Compound, System, Method, Remark, Mean bond distance around K [angstrom], Shortest bond distance involving potassium [angstrom], CN_eff(K), Maximum K displacement from the ideal position [angstrom], Mean bond distance around Ta [angstrom], Shortest bond distance involving tantalum [angstrom]
perovskite phase of KTaO₃, "epitaxial (001) film, -1% in-plane biaxial strain, P4mm symmetry", r2SCAN+rVV10, not checked against measurements, 2.801, 2.787, 12.0, 0.03, 1.979, 1.952